DFT results

## Ni3Ge2 (space group P2/c), As substituting for Ge (6-fold site), 1 in 12
MACE-MPA-0 (machine-learned potential) results
energy of substitution: 0.17 eV

## monoclinic ordered Zr0.5Ti0.5Se2 (space group P2/m), Al at the Zr position (Al_Zr), 1 in every 4 substituted
r2SCAN results
remark: doubtful: it includes the strain energy of another functional's geometry
energy of substitution: 2.86 eV

## Sc5AgS8 (space group I-4m2), P substituting for S (next to 4 Sc), 1 in 16
r2SCAN results
energy of substitution: 3.26 eV

## A15 W, substitutional Pb atom (Pb_W) (12-fold site), 1 in every 32 substituted
MACE-MPA-0 (machine-learned potential) results
energy of substitution: 2.69 eV

## trigonal YScN2 (space group P-3m1), P at the N position (P_N) (next to 6 Y), 1 in every 24 substituted
r2SCAN+D3(BJ)-ATM results
energy of substitution: 3.37 eV

## Sc2VO5 (space group I-4), In substituting for V (4-fold site), 1 in 5
r2SCAN+rVV10 results
remark: doubtful: it includes the strain energy of another functional's geometry
energy of substitution: 3.26 eV

## FeSi-type PdAl, Cu at the Al position (Cu_Al), 1 in every 16 substituted
PBEsol results
energy of substitution: 1.75 eV

## elpasolite Rb2NaTiF6, O at the F position (O_F), 1 in every 24 substituted
SevenNet-l3i5 (machine-learned potential) results
energy of substitution: 0.12 eV